## amorphous InGaZnO4 (cooled at 3 K/ps), Zn atom (bonded to 4 O; 3.97 Å from the defect) at an O vacancy (charge 0; the missing O was bonded to 3 Ga; nearest metals Ga at 1.7 Å, Ga at 1.9 Å, Ga at 2.4 Å, Ga at 2.8 Å and Zn at 3.3 Å)
r2SCAN results
remark: not checked against measurements; a learned potential made the glass; with the core hole its sign may differ
initial-state Zn 1s core-level binding energy shift relative to the Zn average in the defect-free film: 0.51 eV
defect-induced initial-state shift in the Zn 1s binding energy of the same atom: 0.17 eV